DFT results

Crystal, Space group, Method, Calculated band gap [eV], experimental value
MnAu₂, #139, rSCAN, 0.00, -
α-GeTe, R3m, PBEsol, 0.37, "optical gap 0.8 eV (crystalline, approximate absorption edge, probably Burstein-shifted above the true gap)"